Simulation summary

compound & symmetry & system & theory & result \\
\hline
MgZnO2 & Fd-3m & - & rigid-ion Morse (force field) & cell volume per atom 9.3 Å³/atom \\
SnMoSe4 & P-6m2 & on the lattice of SnMoS4 & rev-vdW-DF2 & DOS within ~0.2 eV of E$_F$ 0.396 states/eV per atom \\
GeZr$_2$O$_6$ & C2 & - & HSE06@PBE & calculated energy gap 6.18 eV \\
ordered Si$_{0.875}$Ge$_{0.125}$ & P$\bar{4}$3m & - & PET-OMat-S (machine-learned potential) & compression modulus 84 GPa \\